| formula | symmetry | case | method | result |
|---|---|---|---|---|
| WZrSiGe | Pmm2 | - | GGA-PBEsol | lowest optical phonon at the zone centre (negative if imaginary) 50.40 cm⁻¹ |
| K₂AuCuS₂ (potassium gold copper sulfide) | C2/m | on the lattice of K2AuCuSe2 | r²SCAN | lowest optical phonon at the zone centre (negative if imaginary) 46.57 cm⁻¹; mean electronic relative permittivity 4.300; long-wavelength refractive index (mean over directions) 2.074 |
| intermetallic TiSn | P6₃/mmc | on the lattice of TiGe | HISS | lowest optical phonon at the zone centre (negative if imaginary) 168.7 cm⁻¹ |
| Zn4SeSPo2 | I-4 | +1% uniaxial strain along [110] | HSE06 | lowest optical phonon at the zone centre (negative if imaginary) 52.49 cm⁻¹ |
| Cu₇Si (copper silicide) | Fm3̄m | +0.5% uniaxial strain along [110] | PET-OMAD-S (machine-learned potential) | lowest optical phonon at the zone centre (negative if imaginary) 87.94 cm⁻¹ |
| intermetallic Pt₂AgGa₂ | P3̄m1 | on the lattice of Pt2ZnGa2 | HSE06 | lowest optical phonon at the zone centre (negative if imaginary) 84.99 cm⁻¹ |
| PbCd₃SeTe₃ | Pmm2 | - | r²SCAN | lowest optical phonon at the zone centre (negative if imaginary) 21.88 cm⁻¹; mean electronic relative permittivity 7.396; long-wavelength refractive index (mean over directions) 2.720 |
| Ga5N4P | Imm2 | - | r²SCAN | lowest optical phonon at the zone centre (negative if imaginary) 107.7 cm⁻¹ |